Task: estimate the r²SCAN result for trigonal RhNi<sub>2</sub>Al<sub>3</sub> (space group P-3m1).
Answer: ρλ product along [001] 7.638 10⁻¹⁶ Ω m²

Task: estimate the GGA-PBEsol result for Ni2In-type Mg<sub>2</sub>Si.
Answer: ρλ product along [001] 10.84 10⁻¹⁶ Ω m²

Task: estimate the GGA-PBEsol result for tetragonal Ru<sub>2</sub>Al<sub>3</sub> (space group I4/mmm).
Answer: ρλ product along [001] 31.04 10⁻¹⁶ Ω m²

Task: estimate the GGA-PBEsol result for tetragonal MgTiZr<sub>2</sub>C (space group P4/mmm) (using the MgScZr<sub>2</sub>C cell parameters).
Answer: ρλ product along [001] 14.21 10⁻¹⁶ Ω m²

Q: What does r²SCAN give for Ta4AlGa (space group I422)?
A: The ρλ product along [001] is 9.892 10⁻¹⁶ Ω m².

Task: estimate the r²SCAN result for tetragonal LaRuCoAs<sub>2</sub> (space group I-4m2).
Answer: ρλ product along [001] 13.60 10⁻¹⁶ Ω m²

Task: estimate the r²SCAN result for Mg2AuZn3 (space group R-3m).
Answer: ρλ product along [001] 12.95 10⁻¹⁶ Ω m²

Task: estimate the r²SCAN result for hexagonal Zr<sub>2</sub>Ga (space group P6<sub>3</sub>/mmc).
Answer: ρλ product along [001] 7.043 10⁻¹⁶ Ω m²

Q: What does r²SCAN give for hexagonal GaAg<sub>3</sub> (space group P-6m2) (using the AuAg<sub>3</sub> cell parameters)?
A: The ρλ product along [001] is 11.88 10⁻¹⁶ Ω m².

Task: estimate the r²SCAN result for hexagonal Sc<sub>2</sub>Sn (space group P6<sub>3</sub>/mmc) (using the Ti<sub>2</sub>Sn cell parameters).
Answer: ρλ product along [001] 5.459 10⁻¹⁶ Ω m²

Task: estimate the r²SCAN result for hexagonal BaPt<sub>3</sub>Cu<sub>2</sub> (space group P6/mmm).
Answer: ρλ product along [001] 26.48 10⁻¹⁶ Ω m²

Task: estimate the r²SCAN result for hexagonal Pd<sub>5</sub>In (space group P-6m2) (using the Ag<sub>5</sub>In cell parameters).
Answer: ρλ product along [001] 17.68 10⁻¹⁶ Ω m²